Ti2MoTe6 [C2/m] | vdW-DF-C09 | volume 25.6 Å³ per atom
ThSi2-type YSi2, biaxially strained by +1.5% in the (001) plane | rev-vdW-DF2 | calculated band gap 0.00 eV [observed: unstrained YSi2 (phase not stated): band gap = 0 eV (metallic, no gap)]
molybdenum aluminum tin carbide Mo4AlSnC2 [P-6m2] | DFT-LDA | formation energy -0.13 eV per atom
Nb-W-Mo compound Nb3W2Mo [P2/m], +2.25% strain applied along the [001] axis | PET-OMat-S (machine-learned potential) (remark: without LO-TO splitting) | highest zone-center phonon frequency 230 cm⁻¹
ordered Ba0.5Sr0.5Ag2GeSi [Amm2], biaxially strained by +3% in the (001) plane | SevenNet-l3i5 (machine-learned potential) | volume 22.7 Å³ per atom
calcium antimonide CaSb2 [P21/m] | DFT (PBEsol) | volume 27.1 Å³ per atom
ordered Ta0.5Nb0.5VO5 [Amm2] | TASK (remark: doubtful) | mean electron effective mass 1.26 electron masses
CsRb2InBr3Cl [Pm], biaxially strained by +1.6% in the (001) plane | HSE06 hybrid DFT | calculated band gap 4.09 eV
ordered Sc0.4In0.4Al0.2N [R3m] | EV93 (remark: doubtful) | hole mass (harmonic mean over directions) 0.584 m_e
Pb3Sn2S2Se3 [R3m], biaxially strained by -1.5% in the (11-20) plane | r2SCAN meta-GGA | volume 27.1 Å³ per atom
SrCa2SSe2 [Immm], biaxially strained by -1.2% in the (001) plane | r2SCAN meta-GGA | energy relative to the unstrained cell 2.718 meV/atom | mean in-plane stress, positive in tension -1.373 GPa
GaAlN2 [P3m1], +2.4% biaxial strain in the (10-10) plane | HSE06+BSE | refractive index at 589 nm with excitons 2.355
Ir-Li compound Ir3Li [P4/mmm] | HSE06 hybrid DFT (remark: doubtful: it includes the strain energy of another functional's geometry) | formation energy 0.07 eV per atom
potassium palladium telluride K2Pd3Te4 [Fmmm] | r²SCAN+rVV10+SOC | calculated band gap 0.22 eV
Mo-Cr compound MoCr5 [C2/m] | DFT (PBEsol) | density of states within about 0.2 eV of the Fermi level 0.716 states/eV per atom | shear modulus (Hill average) 123.8 GPa | Young's modulus (Hill average) 323.3 GPa | Poisson's ratio (Hill average) 0.305 | longitudinal speed of sound in a polycrystal 7.311 km/s | transverse speed of sound in a polycrystal 3.869 km/s
Ti-Ag-Cu compound TiAgCu [I4mm] | AM05 | net magnetic moment 0.01 μB per atom